HSE predicts that monoclinic AlAs$_4$CuSi$_2$ in Pc has a calculated band gap of 1.4 eV. r2SCAN+rVV10 predicts that monoclinic AsKS$_2$ in P2$_1$/c (spin polarisation off) has a calculated band gap of 2.0 eV. HSE predicts that orthorhombic O$_4$SbV in Pnna has a calculated band gap of 2.4 eV. r2SCAN+rVV10 predicts that orthorhombic cesium cerium sulfide (Cs$_2$CeS$_3$) in Cmc2$_1$ has a calculated band gap of 1.4 eV. HSE gives orthorhombic sodium copper oxide (NaCuO$_2$) in Cmcm a calculated band gap of 2.5 eV. r2SCAN+D4 predicts that tetragonal gold chloride (AuCl) in I4$_1$/amd has a calculated band gap of 1.9 eV. HSE predicts that SnSiO3 in R-3 has a calculated band gap of 3.5 eV. r²SCAN gives rhombohedral CsN$_6$Rb in R-3m a calculated band gap of 4.7 eV. HSE gives cristobalite-type BAsO4 in I-4 a calculated band gap of 6.9 eV. HSE gives hexagonal MgPo in P6$_3$mc a calculated band gap of 1.8 eV. r²SCAN predicts that tetragonal intermetallic Tb$_2$AgZn in P4/mmm (remark: 4f levels left out) has a calculated band gap of 0.0 eV. HSE gives orthorhombic cesium titanium arsenide (Cs$_2$TiAs$_2$) in Ibam a calculated band gap of 0.8 eV. r2SCAN+rVV10 predicts that tetragonal lithium calcium phosphide (LiCaP) in P4/nmm has a calculated band gap of 1.4 eV. r²SCAN predicts that tetragonal scandium niobium arsenide (ScNbAs$_2$) in I4$_1$/amd has a calculated band gap of 0.0 eV. r2SCAN+rVV10 gives KMn2PSe in Cmcm a calculated band gap of 1.2 eV. HSE gives orthorhombic sodium gold sulfide (NaAuS$_2$) in Amm2 a calculated band gap of 1.2 eV.